Simulation summary

Ca2Au3Bi [P6/mmm, #191], Mg_Ca center (next to 8 Au, 4 Bi and 2 Ca), 12.5% Mg doping / DFT-r2SCAN (remark: doubtful: a reported test of magnetic order or of stability may not show what is said of it) / mean distance from the doped site to its 14 nearest neighbours: 3.297 Å